First-principles data

Calculations on a (100) slab of LiTi₄S₈ (F4̄3m, cubic) with r²SCAN yield a work function of 5.3 eV.
With r²SCAN, we obtain for the (110) surface of LaRhGe3 (Pm-3n) a work function of 3.5 eV.
Calculations on the (210) surface of ZrWSi (Pnma) with r²SCAN yield a work function of 4.4 eV.
With r²SCAN, we obtain for the (301) surface of WP3 (Pnma) a work function of 5.1 eV.